Q: What does MACE-MPA-0 (machine-learned potential) give for TiTaO4 (I-4m2, tetragonal) (-2% [100] uniaxial strain)?
A: The energy relative to the unstrained cell is 0.677 meV/atom and the uniaxial stress, positive in tension is -1.180 GPa.